Calculated properties

[LDA (VWN)] Co4Zn [I4/m], at 4 GPa: mean density of states in a window of roughly ±0.2 eV centred on EF = 1.245 states/eV per atom, spin polarization P close to the Fermi level = -66.68 %, largest atomic spin magnetic moment = 1.494 μ_B
[r2SCAN] AlBN₂ [P4̄m2, no. 115], -0.75% equibiaxial strain in (110): strain energy = 1.522 meV atom⁻¹, mean in-plane stress σ∥ (positive = tensile) = -3.768 GPa
[PBEsol] PdPtZr₂ [Cmmm, no. 65], at the lattice parameters of Ti₂PtPd: mean density of states in a window of roughly ±0.2 eV centred on EF = 0.718 states/eV per atom, Fermi velocity averaged over the Fermi surface = 6.062 10⁵ m/s, direction-averaged Drude plasma frequency = 7.527 eV, (ρλ)_avg over directions = 6.004 10⁻¹⁶ Ω m²
[OFR2] In₂AlGaPAs₃ [Pmm2, no. 25]: volume = 24.5 Å^3/atom